Calculated properties

formula; symmetry; method; remark; ΔEf [eV per atom]
KSnAs; P63mc; PET-OMAD-S+D3(BJ) (machine-learned potential); -; -0.41
Rb2PtGe2; P-3m1; MS2; doubtful: it includes the strain energy of another functional's geometry; 0.05